{"formula": "bare Mo(110) vs. amorphous Si3N4 (4.3 nm⁻² NH2, 4.3 nm⁻² NH)", "case": "initial uptake of MoO2Br2 after the inhibitor bis(dimethylamino)dimethylsilane (100 Pa; a full layer wherever it stays), precursor at 10 Pa", "xc": "transition-state theory on r2SCAN+rVV10 (no better than guessing on published processes)", "remark": "this method missed its lab check on sticking probabilities; first steps on ideal surfaces, not a film's selectivity; one patch of a glass that a learned potential made; the slab has a lower form; this approach missed its lab check on selectivity; uptake on Mo(110) is rough", "log10 of the uptake rate ratio of Mo(110) to Si3N4 at 250 °C": 0.0, "log10 of the uptake rate ratio of Mo(110) to Si3N4 at 400 °C": 0.0, "log10 of the uptake rate ratio of Mo(110) to Si3N4 at 550 °C": 0.2}